Calculated properties

## uncovered (100) face of Si0.5Ge0.5, reconstructed into asymmetric dimers with primitive (2×2) periodicity, Cl atom (in Cl3Ti; bonded to Ti) of reacted TiCl4 (split into Cl3Ti (on Ge and Si) and Cl (on Si)), adsorbate coverage of 0.82 per nm²
HSE06 ΔSCF on r²SCAN+rVV10 geometries results
remark: its lab check passed, but had no case like this; one random arrangement of the alloy; other products may be lower; less sure, as electrons probably drifted into a level that the hole pulls down
EB(Cl 2p3/2) (adsorbate-free surface E_vac = 0, calibrated to one experimental line): 203.57 eV

## AlN(10-10), with one NH2 on each top Al and one H on each top N, Cl atom (bonded to Mo; Cl-Mo 2.31 Å) of intact adsorbed MoO2Cl2, coverage 1.08 per nm²
r²SCAN ΔSCF on r²SCAN+rVV10 geometries results
remark: its lab check passed, but had no case like this
EB(Cl 2p3/2) (adsorbate-free surface E_vac = 0, calibrated to one experimental line): 202.67 eV

## hydroxyl-covered monoclinic HfO2(-111) with OH densities of 2.3 nm⁻² (terminal) and 2.3 nm⁻² (bridging), Cl atom (bonded to Hf of the surface) of reacted WCl6 (split into Cl5W (on Hf and O) and Cl (on Hf)), adsorbate coverage of 0.76 per nm²
HSE06 ΔSCF on r²SCAN+rVV10 geometries results
remark: its lab check passed, but had no case like this; other products may be lower
EB(Cl 2p3/2) (adsorbate-free surface E_vac = 0, calibrated to one experimental line): 202.73 eV

## fluorinated wurtzite ZnO(10-10) slab, 11.9 F per nm², Cl atom (in Cl3Zr; bonded to Zr, and to 2 Zn of the surface) of reacted ZrCl4 (split into Cl3F2Zr (with F2 from the slab, on O and Zn) and Cl (on Zn)), adsorbate coverage of 0.75 per nm²
PBEsol ΔSCF on r²SCAN+rVV10 geometries results
remark: its lab check passed, but had no case like this; the surface is metastable, as it has a lower form; other products may be lower
EB(Cl 2p3/2) (adsorbate-free surface E_vac = 0, calibrated to one experimental line): 205.74 eV